First-principles data

Formula	Functional	Result
CH2CHC* on Al-terminated Al3Ti(110)	rev-vdW-DF2	d_min(C–Al), adsorbate C to surface Al 1.97 angstrom; d_min(C–Ti), adsorbate C to surface Ti 2.20 angstrom; longest C-C bond length in the adsorbate 1.47 angstrom; intra-adsorbate C–H bond length 1.10 angstrom
adsorbed CH3C(CH2)NCCH3 on Al-terminated θ-CuAl2(001)	rev-vdW-DF2	d_min(C–Al), adsorbate C to surface Al 2.03 angstrom; d_min(N–Al), adsorbate N to surface Al 1.95 angstrom; longest C-C bond length in the adsorbate 1.53 angstrom; longest C–N bond in the adsorbed species 1.48 angstrom
CCCCC* on Al-terminated RuAl(100)	rev-vdW-DF2	d_min(C–Al), adsorbate C to surface Al 2.10 angstrom; longest C-C bond length in the adsorbate 1.38 angstrom